[LDA] Rb₂HSeI in P2₁/m (remark: doubtful: it includes the strain energy of another functional's geometry): energy of formation = -1.13 eV/atom
[optB86b-vdW] Bi₄Zr₄ZnMg₃ in I4mm (remark: doubtful: it includes the strain energy of another functional's geometry): energy of formation = -0.36 eV/atom
[PET-OMAD-S (machine-learned potential)] HfYB₄ in P6/mmm, 1 + 1 superlattice: energy of formation = -0.87 eV/atom
[r²SCAN] Ti2CSb in P63/mmc: energy of formation = -0.81 eV/atom
[LDA] SnInAuPd₃ in P3m1 (remark: doubtful: it includes the strain energy of another functional's geometry): energy of formation = -0.46 eV/atom
[mBEEF] PtY₂Si in Amm2: energy of formation = -1.12 eV/atom
[HSE06] CdP2 in I4122 (remark: doubtful: it includes the strain energy of another functional's geometry): energy of formation = -0.16 eV/atom
[HSE06] Ca5MgGe2O2 in Imm2: energy of formation = -1.51 eV/atom